Calculated properties

Task: estimate the r2SCAN result for an C interstitial at the Σ3 (112)[1-10] symmetric tilt grain boundary of CsCl-type RuAl (GB solute coverage = 4.59 atoms nm⁻²).
Answer: shortest C-Ru distance 1.94 Å, shortest C-Al distance 2.03 Å, Bader charge of the C solute -1.59 e and expansion normal to the boundary, relative to the clean one 0.30 Å

Task: estimate the RPBE//r2SCAN+rVV10 result for the reaction Mo(PhEt)2 → Mo(PhEt)* + PhEt* (Mo(PhEt)2 = bis(ethylbenzene)molybdenum) on bare Pt(111) surface (1.07 nm² supercell) (remark: r2SCAN+rVV10 missed its lab check on barriers; crowded by its periodic images; from a constrained structure, not a true saddle; its electronic state is in doubt; the adsorbed molecule has a nearly broken bond).
Answer: activation barrier (from the adsorbed state) -0.22 eV

Task: estimate the transition-state theory on ωB97M-V//r2SCAN+rVV10 result for the reaction O-H* + Hf(NMe2)4 → O-Hf(NMe2)3* + HNMe2 (Hf(NMe2)4 = tetrakis(dimethylamido)hafnium) at a full inhibitor layer of methoxytrimethylsilane (bound by SiMe3(OMe) + H* → SiC3H9* + CH4O; 2.5 per nm²), less one molecule per cell, on amorphous HfO₂ with 6.7 OH/nm² (in-plane cell area 1.19 nm², pressure of the gas 10 Pa) (remark: not checked against measurements; from a constrained structure, not a true saddle; one patch of a glass that a learned potential made; with estimated vibrations).
Answer: log10 of the net rate per site in s⁻¹, ignoring competing reactions (150 °C) 4.1, log10 of the net rate per site in s⁻¹, ignoring competing reactions (250 °C) 4.1 and log10 of the net rate per site in s⁻¹, ignoring competing reactions (350 °C) 4.0

Q: What does r2SCAN-D4/SMD//B3LYP-D4 give for the aqueous HF + HCl etch step that breaks the Si-O bond of the SiO₂ model cluster SiF₃-OSiH₃ (associative route in 1 M pre-associated etchant with 3 extra explicit solvent waters, an alternative to the lowest-lying route located) (remark: this method missed its lab check)?
A: The Gibbs energy barrier at 25 °C (largest rise from the reactants or any minimum reached first) is 47.9 kJ/mol.

Q: What does optB88-vdW//r2SCAN+rVV10 give for the reaction Hf(NMe2)4 → Hf(NMe2)3* + NMe2* (Hf(NMe2)4 = tetrakis(dimethylamido)hafnium) on clean NiAl(110) surface (0.92 nm² supercell) (remark: r2SCAN+rVV10 missed its lab check on barriers; crowded by its periodic images; the saddle may be that of another motion)?
A: The activation barrier (from the adsorbed state) is 0.77 eV and the transition-state energy (relative to the separated reactants) is -1.60 eV.

Q: What does CCSD(T)//ωB97X-D3(BJ) give for the silylation channel of the gas-phase SiH₂Cl₂ + SiHCl₃ reaction leading to SiHCl₂SiCl₃ + H₂ (remark: not checked against measurements)?
A: The reaction enthalpy at 298 K is 19.4 kJ/mol.

Task: estimate the binary-encounter-Bethe (BEB) theory on Hartree-Fock orbitals with an ωB97M-V threshold result for gaseous GaMe (name: methylgallium) (remark: not checked against measurements).
Answer: electron-impact ionization rate coefficient (Maxwellian electrons, kT = 2 eV) 5.8e-16 m³/s, electron-impact ionization rate coefficient (Maxwellian electrons, kT = 3 eV) 3.1e-15 m³/s, electron-impact ionization rate coefficient (Maxwellian electrons, kT = 5 eV) 1.5e-14 m³/s and electron-impact ionization rate coefficient (Maxwellian electrons, kT = 10 eV) 5.9e-14 m³/s

Q: What does r2SCAN give for V_C–N_C in C (space group Fd-3m) (most stable geometry for each charge state)?
A: The lowest principal value of the elastic dipole (positive if it expands the crystal) (charge +1, Fermi level at the valence band top) is -7.0 eV, the middle principal value of the elastic dipole (positive if it expands the crystal) (charge +1, Fermi level at the valence band top) is -7.0 eV and the highest principal value of the elastic dipole (positive if it expands the crystal) (charge +1, Fermi level at the valence band top) is 11.9 eV.

Q: What does r2SCAN + transition-state theory with r2SCAN vibrations give for Al₃Zr₄ (space group P6/mmm) (stoichiometric compound) (remark: this method missed its lab check on diffusion in compounds; leaves out a mechanism that could be faster; a lower path may exist)?
A: The Arrhenius activation energy at 300 °C of the net-transport (not tracer) diffusivity of whole formula units (along c) is 5.43 eV, the log10 of the net-transport (not tracer) diffusivity of whole formula units in cm²/s at 100 °C (along c) is -71.1, the log10 of the net-transport (not tracer) diffusivity of whole formula units in cm²/s at 300 °C (along c) is -45.5, the log10 of the net-transport (not tracer) diffusivity of whole formula units in cm²/s at 400 °C (along c) is -38.4, the prefactor of the net-transport (not tracer) diffusivity of whole formula units (along c) is 200 cm²/s and the activation volume of the net-transport (not tracer) diffusivity of whole formula units (along c) is 0.46 atomic volumes.

Task: estimate the r2SCAN result for the Si_Al–F_Al pair (with F off-center) in Al (space group Fm-3m) (108-atom host supercell) (remark: this method missed its lab check on indium's pairs in Cu and Ag; may include binding to the vacancy beside F).
Answer: binding energy (of the most stable configuration found, positive if they attract) 0.112 eV

Q: What does harmonic transition-state theory on r2SCAN+rVV10//rev-vdW-DF2 give for the reaction TiCl3* → TiCl2* + Cl* on Al-terminated γ-TiAl(110) (remark: the same calculation in rev-vdW-DF2 missed its lab check on barriers; the energy of spin polarization is rev-vdW-DF2's; the slab's lower magnetic state isn't used)?
A: The log10 of the forward rate constant in s⁻¹ (200 °C) is 7.8, the log10 of the forward rate constant in s⁻¹ (300 °C) is 8.7, the log10 of the forward rate constant in s⁻¹ (400 °C) is 9.3 and the log10 of the backward rate constant in s⁻¹ (300 °C, per site at unit coverages) is 11.7.

Task: estimate the ωB97M-V//ωB97X-D3(BJ) result for gaseous Ga(allyl)2 (name: bis(allyl)gallium).
Answer: C 2p share of the orbital emptied by vertical ionization 35 %, Ga 4p share of the orbital emptied by vertical ionization 35 %, Ga 4s share of the orbital emptied by vertical ionization 20 %, share of the orbital emptied by vertical ionization that lies outside the free atoms' occupied shells 6 % and root-mean-square radius of the orbital emptied by vertical ionization 2.2 Å

Q: What does non-spin-polarized r2SCAN+rVV10//rev-vdW-DF2 give for the reaction CN* → C* + N* on CoSi(100) (remark: the same calculation in rev-vdW-DF2 missed its lab check; these minima needn't be the lowest)?
A: The forward barrier from the local minimum just before the transition state is 2.108 eV and the reverse barrier from the local minimum just after the transition state is 0.581 eV.

Task: estimate the r2SCAN result for the point defect Wᵢ in GaN (total magnetization (μB): 0 for q = +4, 1 for q = +3, metastable minimum for q = +4) (remark: from an extrapolated curve; such barriers missed their lab check, and real ones can be far lower).
Answer: classical capture barrier from the configuration-coordinate curves (electron capture at charge +4) 1.04 eV

Task: estimate the PBEsol on r2SCAN+rVV10 geometries result for In substituting for Al at the 180° domain wall on (10-10) in wurtzite AlN (IDB* zigzag wall, q = 0, 93 Å² of wall per defect) (remark: not checked against measurements).
Answer: binding energy to the wall (positive if they attract) 0.002 eV and size of its energy difference between the two domains 0.000 eV

Q: What does HSE06 on r2SCAN+rVV10 geometries give for Ge-alloyed polar Pca2₁ Hf₀.₅Zr₀.₅O₂ with Ge on 6.25% of cation sites ((111) thin film under -1% biaxial strain, one quasirandom Hf₁₅Zr₁₅Ge₂O₆₄ supercell) (remark: not checked against measurements)?
A: The computed band gap (counting any defect levels) is 5.6 eV.

Task: estimate the DD-RSH-CAM result for the point defect Pᵢ in α-N₄Si₃ (remark: a lower state may be missing; this method missed its lab check on levels).
Answer: emission width at 300 K (hole capture at charge -1) 0.73 eV

Task: estimate the rev-vdW-DF2 result for surface-bound Pt(CH₂) on PtSi (011) in the b < a < c axis setting, Si-terminated (remark: this method missed its lab check).
Answer: formation energy (against Pt(s), CH4(g) and H2(g)) 1.16 eV

Task: estimate the r2SCAN result for an H atom (neighbours In at 1.72 Å (which has 4 O); nearest O at 2.66 and 2.71 Å) at interstitial H (charge -1; as H on metal; nearest metals In at 1.7 Å, Ga at 2.9 Å, In at 2.9 Å, Ga at 3.4 Å and Ga at 3.5 Å) in InGaZnO₄ (amorphous, low density, 5.53 g/cm³) (remark: such values missed their lab check, which had only other elements; a learned potential made the glass; usually not the lowest form at this charge; includes a lasting rearrangement of the glass).
Answer: quadrupole coupling C_Q of ²H 0.062 MHz and field-gradient asymmetry η 0.02

Task: estimate the LAK + Boltzmann transport with a constant mean free path result for Ge₂W (space group Pnma) (crystal structure from r2SCAN, cell edges b, a, c in order of increasing length) (remark: not checked against measurements).
Answer: transverse orbital magnetoresistance Δρ/ρ (averaged over three axes, with field times mean free path at 100 T nm) 2.8 %, transverse orbital magnetoresistance Δρ/ρ (averaged over three axes, with field times mean free path at 1000 T nm) 90 %, longitudinal orbital magnetoresistance Δρ/ρ (averaged over three axes, with field times mean free path at 100 T nm) 1.0 % and longitudinal orbital magnetoresistance Δρ/ρ (averaged over three axes, with field times mean free path at 1000 T nm) 14 %

Q: What does r2SCAN+rVV10 give for a gain peak (mostly the O-H stretch of OH bonded to two Al; the lower in wavenumber of 2 such) in the infrared difference spectrum (after less before, reacting groups only, field normal to the surface, 20 cm-1 line width) of the step O-H* + O-HfCl3* → (O)2HfCl2* + HCl (earlier: HfCl4 binds at O-H and loses Cl as HCl) on OH-terminated α-Al₂O₃(0001) with 15.3 bridging OH nm⁻² (cell area 1.4 nm²) (remark: not checked against measurements; the product may have lower forms)?
A: The infrared intensity gained (per cell, as that of one line of the same height) is 11 km/mol.

Q: What does ωB97M-V//ωB97X-D3(BJ) give for the gas-phase ion-pair formation e⁻ + AsCl2(NEt2) → AsCl2⁻ + NEt2⁺ (rearranged) + e⁻ (remark: not checked against measurements; a ground state's spin is unsure)?
A: The thermochemical threshold energy at 0 K is 5.85 eV.

Q: What does rev-vdW-DF2//r2SCAN+rVV10 give for the etch step (*Si)2SiCl2 + Cl2(g) → (*Si)SiCl3 + *SiCl (Cl2 breaking the Si-Si back bond; once the site has reacted with 1 Cl2) on Cl-terminated Si(100)-(2×1), one Cl per dimer atom (1.18 nm² surface cell) (remark: r2SCAN+rVV10 missed its lab check on barriers; a lower path may exist; includes the strain of a crowded layer)?
A: The activation barrier (from the adsorbed state) is 0.57 eV, the transition-state energy (relative to the separated reactants) is 0.38 eV, the reverse barrier is 2.86 eV and the overall barrier (largest rise from any state to a later one) is 0.57 eV.

Task: estimate the ωB97M-V//ωB97X-D3(BJ) result for the gas-phase dissociative electron attachment e⁻ + SiH(NMe2)3 → Si(NMe2)3⁻ + H (remark: not checked against measurements).
Answer: thermochemical threshold energy at 0 K 2.93 eV